Co2NiTe6 (P-31m), atomically thin sheet, 1-layer slab | SevenNet-l3i5 (machine-learned potential) (remark: doubtful: it includes the strain energy of another functional's geometry) | E_form: -0.2 eV/atom
CrSi2-type vanadium digermanide | PBEsol | E_form: -0.3 eV/atom
Mg3TiRh4 (R-3m) | LDA (remark: doubtful: it includes the strain energy of another functional's geometry) | E_form: -0.6 eV/atom
LaRu2SiAs (I4mm) | OFR2 (remark: doubtful: it includes the strain energy of another functional's geometry) | E_form: -0.9 eV/atom
Cs3RbSe12 (P1) | r²SCAN | E_form: -0.6 eV/atom
LaIrSn3 (I4mm) | PBEsol | E_form: -0.6 eV/atom
zinc indium selenide (P3m1) | PET-OMat-S+D3(BJ) (machine-learned potential) | E_form: -0.5 eV/atom
Bi3Se3O (P6_3/m) | SevenNet-0 (machine-learned potential) | E_form: -0.5 eV/atom